Calculated properties

| Crystal | Symmetry | Functional | Result |
|---|---|---|---|
| B1 Mg2 Pd6 | P4/mmm, No. 123 | DFT (r2SCAN) | 4d orbital population per Pd atom (occupied states) 9.4; occupied Pd 4d band center relative to the Fermi level -2.87 eV; 2p orbital population per B atom (occupied states) 2.4; occupied B 2p band center relative to the Fermi level -4.98 eV |
| Rb3HIBr | C2/m | r2SCAN+rVV10 | 4p orbital population per Br atom (occupied states) 5.8; occupied Br 4p band centre relative to the VBM -3.01 eV |